Simulation summary

| Crystal | Space group | System | Functional | Remark | Result |
|---|---|---|---|---|---|
| tetragonal Hg4SeSPo2 | I-4 | - | PET-MAD-S 1.6+D3(BJ) (machine-learned potential) | - | stiffness matrix element C44 14.38 GPa; isotropic Poisson ratio (VRH) 0.405; polycrystalline longitudinal sound velocity 2.568 km/s; vt (polycrystal) 1.026 km/s; Debye characteristic temperature from elastic data 108.8 K |
| AgInSiS4 | I-4 | - | mBEEF | - | average electron effective mass 0.38 m_0 |
| Hf2TiSe3S3 | P1 | at 6 GPa | r2SCAN+D3(BJ) | - | lowest Γ-point phonon frequency excluding acoustic modes (imaginary reported as negative) 65.33 1/cm |
| B19 NbPt | - | - | r²SCAN | - | bulk modulus K 247 GPa |
| triclinic Cu2InAlSSe3 | P1 | - | r2SCAN+D3(BJ) | doubtful: it includes the strain energy of another functional's geometry | E_f -0.68 eV atom⁻¹ |
| trigonal Mo2SSe2Te | P3m1 | on the lattice of Sn2SSe2Te | rMS-RPBEl | - | D(E) averaged from about 0.2 eV below to about 0.2 eV above EF 0.561 states/eV per atom; spin polarization P close to the Fermi level 95.62 %; largest atomic spin magnetic moment 2.015 μ_B |
| orthorhombic PtMn3B2 | Fmm2 | - | MACE-MPA-0 (machine-learned potential) | - | lowest Γ-point phonon frequency excluding acoustic modes (imaginary reported as negative) -167.5 1/cm |
| rhombohedral Hf2ZnGa3 | R-3m | - | PET-MAD-S 1.6 (machine-learned potential) | - | stiffness matrix element C44 80.69 GPa; isotropic Poisson ratio (VRH) 0.210; polycrystalline longitudinal sound velocity 4.501 km/s; vt (polycrystal) 2.728 km/s; Debye characteristic temperature from elastic data 353.3 K |
| HfTaIn4 | P4/mmm | +1% biaxial strain in the (001) plane | HISS+SOC | - | D(E) averaged from about 0.2 eV below to about 0.2 eV above EF 0.397 states/eV per atom; E_strained − E_unstrained 3.020 meV/atom; average in-plane stress (tensile positive) 1.865 GPa |
| hexagonal Ti3Rh3Ni2B | P-62m | - | WC | doubtful: it includes the strain energy of another functional's geometry | E_f -0.72 eV atom⁻¹ |
| Heusler FeCo2Ge | Fm-3m | +1.6% uniaxial strain along [111] | HSE | without LO-TO splitting | highest optical phonon frequency at Γ 251 1/cm |
| tetragonal HfNbMo2 | P4/mmm | - | r²SCAN | - | electron-phonon resistivity at 300 K 16.1 μΩ cm |